Relaxed structures from a DFT study of Si2H6 adsorbed on Rh(111) precovered with 1.3 hfac per nm²

They can include metastable forms and reference structures, such as a clean host or a free molecule. Learned potentials proposed many of the starting structures, and made any amorphous part.

A slab (C10F12H8O4Rh100Si2), relaxed in rev-vdW-DF2 with the first 50 atoms held:
136
Lattice="13.4753 0 0 -6.7377 11.67 0 0 0 27.5" pbc="T T F"
Rh 0 1.556 6
Rh 2.695 1.556 6
Rh 5.39 1.556 6
Rh 8.085 1.556 6
Rh 10.78 1.556 6
Rh -1.347 3.89 6
Rh 1.348 3.89 6
Rh 4.043 3.89 6
Rh 6.738 3.89 6
Rh 9.433 3.89 6
Rh -2.695 6.224 6
Rh 0 6.224 6
Rh 2.695 6.224 6
Rh 5.39 6.224 6
Rh 8.085 6.224 6
Rh -4.043 8.558 6
Rh -1.347 8.558 6
Rh 1.348 8.558 6
Rh 4.043 8.558 6
Rh 6.738 8.558 6
Rh -5.39 10.892 6
Rh -2.695 10.892 6
Rh 0 10.892 6
Rh 2.695 10.892 6
Rh 5.39 10.892 6
Rh 1.348 0.778 8.2
Rh 4.043 0.778 8.2
Rh 6.738 0.778 8.2
Rh 9.433 0.778 8.2
Rh 12.128 0.778 8.2
Rh 0 3.112 8.2
Rh 2.695 3.112 8.2
Rh 5.39 3.112 8.2
Rh 8.085 3.112 8.2
Rh 10.78 3.112 8.2
Rh -1.347 5.446 8.2
Rh 1.348 5.446 8.2
Rh 4.043 5.446 8.2
Rh 6.738 5.446 8.2
Rh 9.433 5.446 8.2
Rh -2.695 7.78 8.2
Rh 0 7.78 8.2
Rh 2.695 7.78 8.2
Rh 5.39 7.78 8.2
Rh 8.085 7.78 8.2
Rh -4.043 10.114 8.2
Rh -1.347 10.114 8.2
Rh 1.348 10.114 8.2
Rh 4.043 10.114 8.2
Rh 6.738 10.114 8.2
Rh 1.347 2.33 10.345
Rh 2.696 4.673 10.347
Rh -2.703 9.33 10.349
Rh 5.385 0 10.353
Rh 8.093 0 10.354
Rh -1.334 2.318 10.388
Rh 4.013 2.322 10.394
Rh 6.737 2.338 10.354
Rh 9.441 2.342 10.385
Rh -0.007 4.669 10.351
Rh 5.395 4.674 10.352
Rh 8.087 4.674 10.371
Rh 10.761 4.655 10.368
Rh -1.353 6.996 10.351
Rh 1.344 7.008 10.354
Rh 4.056 7.011 10.358
Rh 6.763 7 10.424
Rh 9.429 6.995 10.363
Rh -0.032 9.323 10.396
Rh 2.695 9.338 10.356
Rh 5.402 9.337 10.378
Rh 8.079 9.31 10.4
Rh -4.049 11.662 10.354
Rh 4.068 11.653 10.393
Rh 6.738 11.659 10.362
Rh 8.073 1.54 12.522
Rh 0.002 1.645 12.549
Rh 5.385 1.565 12.521
Rh 10.785 1.553 12.523
Rh -1.34 3.91 12.517
Rh 4.037 3.912 12.52
Rh 6.705 3.876 12.517
Rh 1.358 3.95 12.509
Rh -2.653 6.206 12.545
Rh 0.025 6.234 12.515
Rh 2.702 6.239 12.52
Rh 5.37 6.216 12.528
Rh -4.024 8.627 12.54
Rh 1.333 8.567 12.522
Rh 4.006 8.555 12.521
Rh -5.362 10.902 12.548
Rh -2.662 10.94 12.511
Rh 0.011 10.912 12.527
Rh 2.682 10.899 12.528
Rh 2.672 1.588 12.596
Rh 9.437 3.877 12.581
Rh -1.365 8.571 12.605
Rh 6.742 8.563 12.575
Rh 8.103 6.211 12.745
Rh 5.4 10.909 12.766
O 1.239 1.314 14.243
O -2.792 8.271 14.252
C -3 6.909 14.466
C -5.69 11.617 14.469
O 9.141 4.166 14.566
O 6.457 8.866 14.565
C 9.018 6.612 14.666
C 6.332 11.31 14.681
C 8.469 5.289 14.757
C 5.781 9.987 14.761
H 8.443 7.416 15.143
H 12.506 0.437 15.182
F 6.522 3.991 15.269
F 3.833 8.699 15.294
F -3.443 11.467 15.309
F -0.786 6.882 15.389
F -1.971 5.066 15.641
C -2.046 6.409 15.569
C -4.739 11.168 15.589
C 7.242 5.082 15.661
F 6.404 6.139 15.679
C 4.562 9.783 15.674
F 3.731 10.85 15.701
F -4.811 9.846 15.836
F 1.687 0.144 16.743
F -2.468 6.857 16.78
F 7.65 4.85 16.927
F 4.98 9.557 16.938
H 8.22 7.609 17.727
H -2.491 9.965 17.779
H 7.371 9.655 18.705
Si 8.344 8.537 18.89
Si -2.945 9.365 19.069
H -2.003 8.268 19.441
H 7.976 7.787 20.128
H -2.888 10.417 20.128

A slab (C10F12H8O4Rh100Si2), relaxed in rev-vdW-DF2 with the first 50 atoms held:
136
Lattice="13.4753 0 0 -6.7377 11.67 0 0 0 27.5" pbc="T T F"
Rh 0 1.556 6
Rh 2.695 1.556 6
Rh 5.39 1.556 6
Rh 8.085 1.556 6
Rh 10.78 1.556 6
Rh -1.347 3.89 6
Rh 1.348 3.89 6
Rh 4.043 3.89 6
Rh 6.738 3.89 6
Rh 9.433 3.89 6
Rh -2.695 6.224 6
Rh 0 6.224 6
Rh 2.695 6.224 6
Rh 5.39 6.224 6
Rh 8.085 6.224 6
Rh -4.043 8.558 6
Rh -1.347 8.558 6
Rh 1.348 8.558 6
Rh 4.043 8.558 6
Rh 6.738 8.558 6
Rh -5.39 10.892 6
Rh -2.695 10.892 6
Rh 0 10.892 6
Rh 2.695 10.892 6
Rh 5.39 10.892 6
Rh 1.348 0.778 8.2
Rh 4.043 0.778 8.2
Rh 6.738 0.778 8.2
Rh 9.433 0.778 8.2
Rh 12.128 0.778 8.2
Rh 0 3.112 8.2
Rh 2.695 3.112 8.2
Rh 5.39 3.112 8.2
Rh 8.085 3.112 8.2
Rh 10.78 3.112 8.2
Rh -1.347 5.446 8.2
Rh 1.348 5.446 8.2
Rh 4.043 5.446 8.2
Rh 6.738 5.446 8.2
Rh 9.433 5.446 8.2
Rh -2.695 7.78 8.2
Rh 0 7.78 8.2
Rh 2.695 7.78 8.2
Rh 5.39 7.78 8.2
Rh 8.085 7.78 8.2
Rh -4.043 10.114 8.2
Rh -1.347 10.114 8.2
Rh 1.348 10.114 8.2
Rh 4.043 10.114 8.2
Rh 6.738 10.114 8.2
Rh 1.348 2.33 10.345
Rh 2.696 4.673 10.347
Rh -2.704 9.33 10.349
Rh 5.385 0 10.352
Rh 8.093 0 10.354
Rh -1.333 2.318 10.388
Rh 4.013 2.322 10.394
Rh 6.736 2.338 10.354
Rh 9.441 2.342 10.384
Rh -0.007 4.669 10.352
Rh 5.395 4.674 10.352
Rh 8.087 4.674 10.371
Rh 10.761 4.656 10.368
Rh -1.353 6.996 10.351
Rh 1.344 7.008 10.354
Rh 4.056 7.011 10.358
Rh 6.763 7 10.425
Rh 9.43 6.995 10.364
Rh -0.032 9.323 10.395
Rh 2.695 9.338 10.356
Rh 5.403 9.337 10.378
Rh 8.078 9.31 10.401
Rh -4.049 11.662 10.354
Rh 4.067 11.653 10.392
Rh 6.739 11.659 10.362
Rh 8.073 1.54 12.522
Rh 0.003 1.645 12.549
Rh 5.385 1.564 12.521
Rh 10.785 1.553 12.522
Rh -1.34 3.911 12.517
Rh 4.037 3.912 12.52
Rh 6.705 3.876 12.516
Rh 1.358 3.95 12.509
Rh -2.652 6.206 12.548
Rh 0.025 6.234 12.516
Rh 2.702 6.239 12.521
Rh 5.37 6.216 12.528
Rh -4.025 8.627 12.539
Rh 1.333 8.567 12.522
Rh 4.006 8.554 12.52
Rh -2.662 10.941 12.511
Rh 0.011 10.912 12.526
Rh 2.682 10.899 12.528
Rh 2.673 1.587 12.597
Rh 9.438 3.877 12.579
Rh -1.366 8.572 12.603
Rh 6.74 8.564 12.579
Rh -5.361 10.901 12.55
Rh 8.104 6.21 12.745
Rh 5.4 10.911 12.761
O 1.242 1.312 14.243
O -2.796 8.276 14.249
C -3.001 6.915 14.47
C -5.691 11.616 14.471
O 9.152 4.167 14.563
O 6.44 8.87 14.57
C 9.017 6.612 14.667
C 6.329 11.316 14.677
C 8.473 5.286 14.753
C 5.77 9.996 14.757
H 8.438 7.414 15.144
H 12.505 0.448 15.173
F 6.532 3.977 15.256
F 3.83 8.709 15.323
F -3.449 11.466 15.325
F -0.78 6.873 15.376
C 7.245 5.071 15.65
C -2.049 6.431 15.581
C -4.748 11.168 15.601
F -1.999 5.09 15.691
F 6.401 6.124 15.667
C 4.545 9.812 15.667
F 3.704 10.872 15.654
F -4.821 9.849 15.853
F 1.671 0.151 16.747
F -2.452 6.926 16.777
F 7.648 4.838 16.918
F 4.958 9.638 16.944
H 8.239 7.642 17.646
H 4.705 6.868 18.036
H 7.23 9.514 18.801
Si 7.546 8.059 18.901
Si 5.597 6.798 19.231
H 5.944 5.368 19.48
H 8.487 7.854 20.042
H 4.848 7.318 20.414
